[r²SCAN] tetragonal LaMnSb2 (P4/nmm, no. 129): formation energy = -0.9 eV/atom
[r²SCAN] TlAg2VO4 (I-42m): formation energy = -1.4 eV/atom
[r2SCAN+U] tetragonal Tl2CuNiCl6 (P4/mmm, no. 123): formation energy = -1.0 eV/atom
[r2SCAN+rVV10] orthorhombic KLi2As (Pmmn, no. 59): formation energy = -0.7 eV/atom
[r2SCAN+U] CoAsO4 (P312): formation energy = -1.3 eV/atom
[r²SCAN] Ca3GdBi3 (P213): formation energy = -1.1 eV/atom
[r2SCAN+rVV10] Cs2Tl4SbF9 (P1): formation energy = -2.3 eV/atom
[r²SCAN] tetragonal BeCO3 (P42/mbc, no. 135): formation energy = -2.0 eV/atom [experimental value: BeCO3 (phase not stated): formation enthalpy -1024 kJ/mol]
[r2SCAN+rVV10] Cs2Li2CrSe4 (Ibam): formation energy = -1.2 eV/atom
[r²SCAN] Gd6Hg2N (P4/mmm): formation energy = -0.6 eV/atom
[GGA-PBE] cubic Li3Bi: formation energy = -0.5 eV/atom [experimental value: formation enthalpy -234 kJ/mol, or -0.607 eV/atom]
[r2SCAN+rVV10] orthorhombic TlS (Pnma, no. 62): formation energy = -0.3 eV/atom [experimental value: TlS (I4/mcm): formation enthalpy -52.72 kJ/mol (298 K)]